{"formula": "bare Ni(111)", "case": "ordered monolayer of the phosphonic acid C11H25O3P (R-PO(OH)2 → RPO3H* + ½ H2, R = undecyl), 3.21 molecules per nm², 1 per cell", "xc": "rev-vdW-DF2", "remark": "not checked against measurements; uncertain by about 0.2 μB", "FM slab spin moment difference, coated minus uncoated [μB per molecule]": 0.1}
{"formula": "clean cobalt (0001) surface", "case": "ordered monolayer of the phosphonic acid C10H6F17O3P (R-PO(OH)2 → RPO3* + H2, R = 1H,1H,2H,2H-perfluorodecyl), areal density 3.17 nm⁻², 1-molecule supercell", "xc": "BEEF-vdW on rev-vdW-DF2 geometries", "remark": "not checked against measurements; uncertain by about 0.2 μB", "FM slab spin moment difference, coated minus uncoated [μB per molecule]": 0.4}